DFT results

- Tl3BiSe4 (space group R-3m): r²SCAN+rVV10 reflectivity for light of wavelength 450 nm 52 %, reflectivity for light of wavelength 550 nm 47 %, reflectivity for light of wavelength 633 nm 45 %, reflectivity for light of wavelength 650 nm 43 %